## lithium gallium selenide (#156)
r²SCAN+rVV10 results
crystal density: 4.25 g/cm3
E_coh: 3.44 eV per atom
observed: LiGaSe2 (Pna21): density 4.24 g/cm³ (single crystal, calculated from X-ray cell)

## ScRhIr2Au2 (#12)
r2SCAN results
crystal density: 16.18 g/cm3
E_coh: 5.50 eV per atom
total density of states (TDOS) at EF: 0.667 per eV per atom

## Rb17Na6InAl8F48 (#225)
r2SCAN results
crystal density: 3.90 g/cm3
E_coh: 4.55 eV per atom

## Y2ZnSbBr (R-3m)
r2SCAN results
crystal density: 5.26 g/cm3
decomposition energy (negative if stable): 25 meV atom⁻¹
total density of states (TDOS) at EF: 0.41 per eV per atom

## ZrPb2 (#180)
HSE06 results
crystal density: 11.33 g/cm3
decomposition energy (negative if stable): 80 meV atom⁻¹

## BiNiF6 (#2)
r2SCAN results
crystal density: 5.49 g/cm3
decomposition energy (negative if stable): 56 meV atom⁻¹
E_coh: 3.75 eV per atom
total density of states (TDOS) at EF: 0.19 per eV per atom

## ScHf3N5 (P21/m)
r2SCAN results
crystal density: 9.22 g/cm3
E_coh: 7.12 eV per atom

## CsZr3CoP2Se2 (#156)
r2SCAN results
crystal density: 5.97 g/cm3
E_coh: 5.23 eV per atom
total density of states (TDOS) at EF: 0.197 per eV per atom

## BeO (Fm-3m)
r2SCAN results
crystal density: 3.50 g/cm3
decomposition energy (negative if stable): 504 meV atom⁻¹
E_coh: 5.79 eV per atom
observed: BeO (P63mc): cohesive energy 1172 kJ/mol (heats of formation); BeO (alpha, hexagonal, P63mc): density 3 g/cm³

## Zr3InN (#63)
r2SCAN results
crystal density: 7.21 g/cm3
decomposition energy (negative if stable): -52 meV atom⁻¹
E_coh: 5.91 eV per atom
total density of states (TDOS) at EF: 0.48 per eV per atom

## CoIr3Be4 (#229)
r2SCAN results
crystal density: 13.34 g/cm3
decomposition energy (negative if stable): 31 meV atom⁻¹
E_coh: 5.65 eV per atom
total density of states (TDOS) at EF: 0.68 per eV per atom

## Hf3C2Te (#194)
r2SCAN results
crystal density: 12.07 g/cm3
decomposition energy (negative if stable): 44 meV atom⁻¹
E_coh: 7.07 eV per atom
total density of states (TDOS) at EF: 0.16 per eV per atom

## Sc5SnB8Sb (#156)
r²SCAN+rVV10 results
crystal density: 4.80 g/cm3
decomposition energy (negative if stable): 103 meV atom⁻¹
E_coh: 5.97 eV per atom
total density of states (TDOS) at EF: 0.37 per eV per atom

## Y3O3TeI (#129)
r2SCAN results
crystal density: 5.56 g/cm3
decomposition energy (negative if stable): 0 meV atom⁻¹
E_coh: 6.21 eV per atom

## TlTa2S4 (#11)
r2SCAN results
crystal density: 7.17 g/cm3
decomposition energy (negative if stable): 102 meV atom⁻¹
E_coh: 5.32 eV per atom
total density of states (TDOS) at EF: 0.19 per eV per atom

## Pt2MnAl (I4/mmm)
r2SCAN results
crystal density: 13.51 g/cm3
decomposition energy (negative if stable): 28 meV atom⁻¹
E_coh: 5.45 eV per atom
total density of states (TDOS) at EF: 0.26 per eV per atom

## Be3WN4 (#62)
r2SCAN results
crystal density: 6.03 g/cm3
decomposition energy (negative if stable): 10 meV atom⁻¹
E_coh: 5.78 eV per atom

## arsenic trioxide (#194)
r²SCAN+rVV10 results
crystal density: 3.63 g/cm3
decomposition energy (negative if stable): 35 meV atom⁻¹
E_coh: 4.20 eV per atom
observed: As4O6 (phase not stated): density 3870 kg/m³, cohesive energy 4.16 eV per atom (heats of formation)

## Na2HfO3 (C2/m)
r²SCAN+rVV10 results
crystal density: 6.25 g/cm3
decomposition energy (negative if stable): -101 meV atom⁻¹
E_coh: 5.80 eV per atom

## Ni13RuO14 (#148)
r²SCAN+U results
crystal density: 6.97 g/cm3
decomposition energy (negative if stable): 79 meV atom⁻¹

## Ho2Si2O7 (#14)
r2SCAN results
crystal density: 6.65 g/cm3
decomposition energy (negative if stable): 35 meV atom⁻¹
observed: density 5.76 g/cm³ (type D (monoclinic), powder, 293 K, pycnometer)

## AgZr3Te6 (#162)
r2SCAN results
crystal density: 6.35 g/cm3
decomposition energy (negative if stable): 34 meV atom⁻¹
E_coh: 4.27 eV per atom
total density of states (TDOS) at EF: 0.38 per eV per atom

## NaAu5 (#191)
r2SCAN results
crystal density: 13.62 g/cm3
decomposition energy (negative if stable): -13 meV atom⁻¹
E_coh: 3.24 eV per atom
total density of states (TDOS) at EF: 0.22 per eV per atom

## CsLaO2 (#166)
r²SCAN+rVV10 results
crystal density: 6.04 g/cm3
decomposition energy (negative if stable): 5 meV atom⁻¹
E_coh: 5.54 eV per atom

## β-nickel(II) sulfide, nonmagnetic calculation
r2SCAN results
crystal density: 5.54 g/cm3
E_coh: 4.26 eV per atom
total density of states (TDOS) at EF: 0.457 per eV per atom
observed: NiS (millerite, R3m): cohesive energy 4.12 eV per atom; NiS (rhombohedral, R3m): density 5.5 g/cm³

## gamma-Ge3N4 (Fd-3m)
r2SCAN results
crystal density: 6.52 g/cm3
decomposition energy (negative if stable): 98 meV atom⁻¹
E_coh: 4.43 eV per atom
observed: density 6.57 g/cm³ (γ, spinel)

## Nb6As5S4 (#189)
B3LYP results
crystal density: 5.98 g/cm3

## CsZr14S12 (#65)
r2SCAN results
crystal density: 5.27 g/cm3
decomposition energy (negative if stable): 51 meV atom⁻¹
E_coh: 5.89 eV per atom
total density of states (TDOS) at EF: 0.29 per eV per atom

## Ba3Sr2Sc4WO13 (P4/mmm)
r2SCAN results
crystal density: 5.78 g/cm3
E_coh: 6.33 eV per atom
total density of states (TDOS) at EF: 0.049 per eV per atom

## SrCa14Eu(O2)16 (#8)
r2SCAN results
crystal density: 3.71 g/cm3
decomposition energy (negative if stable): 113 meV atom⁻¹
E_coh: 4.66 eV per atom

## Ba3InSb3 (#64)
r²SCAN+rVV10 results
crystal density: 5.26 g/cm3
decomposition energy (negative if stable): -2 meV atom⁻¹
E_coh: 3.63 eV per atom

## BaIn2Al2 (#139)
r²SCAN+rVV10 results
crystal density: 5.32 g/cm3
E_coh: 3.40 eV per atom
total density of states (TDOS) at EF: 0.199 per eV per atom